Formula & Space group & Method & Compression modulus [GPa] \\
\hline
Mo2CdC & R3m & PET-OMAD-S (machine-learned potential) & 154 \\